First-principles data

Compound	Case	Theory	Remark	Anharmonic wavenumber (Morse estimate) [cm-1]
α-cristobalite SiO2(101) with 4.9 single silanols per nm²	band of the O-H stretch of hydrogen-bonded OH bonded to Si (one mode per cell) at the reacting site before the step O-HfCl3* + N2H4 → O-HfCl2(NHNH2)* + HCl (earlier: HfCl4 binds at O-H and loses Cl as HCl), 1.6 nm² cell	r²SCAN+rVV10	such values missed their lab check in r2SCAN+rVV10; rough for a hydrogen-bonded group	3417